DFT results

At the PBE level, ZrRuSi [P-62m] shows a bulk elastic modulus of 192 GPa.

At the r2SCAN level, ScZr₆In [Pmmn] shows a bulk elastic modulus of 90 GPa.

According to r²SCAN+rVV10, BeSiN₂ [P-3m1] has a bulk elastic modulus of 125 GPa.

At the r2SCAN level, GdYSeS [R3m] shows a bulk elastic modulus of 87 GPa.

According to r2SCAN, ordered Na₀.₅Li₀.₅BO₂ [P2₁] has a bulk elastic modulus of 37 GPa.

According to r2SCAN, RbLu₂Cl₆ [Fm-3m] has a bulk elastic modulus of 41 GPa.

At the r2SCAN level, ScHTe [P-6m2] shows a bulk elastic modulus of 80 GPa.

At the r2SCAN level, Zr₂BeB₃ [P6/mmm] shows a bulk elastic modulus of 206 GPa.

At the PBE level, ZrPtSi [Pnma] shows a bulk elastic modulus of 185 GPa.

At the r2SCAN level, K₂CdNiF₆ [Fm-3m] shows a bulk elastic modulus of 77 GPa.

At the r2SCAN level, LiSrNb₂O₆F [I-4m2] shows a bulk elastic modulus of 78 GPa.

According to r²SCAN+rVV10, ordered FeSe₁.₅S₀.₅ [Pm] has a bulk elastic modulus of 136 GPa.

At the r2SCAN level, LaPtSi2 [Cmcm] shows a bulk elastic modulus of 125 GPa.

According to r²SCAN+rVV10, BaBiO2I [Cmcm] has a bulk elastic modulus of 40 GPa.

According to r2SCAN, CaZnF4 [I41/a] has a bulk elastic modulus of 78 GPa.

At the PBE level, TaCo₃B₂ [Cmmm] (nonmagnetic calculation) shows a bulk elastic modulus of 287 GPa.